DFT results

Formula, Symmetry, System, Functional, Work function [eV]
Mo6NbTaTi, Fmm2, "(110)-oriented surface, 8.6 Å thick film", optB88-vdW, 3.98
RhSr6Sb2, -, "(10-10)-oriented film, ~8 Å thick, indexed on the ordered crystal's axes, outermost Sr replaced by Na", PBEsol+D3(BJ)-ATM, 2.60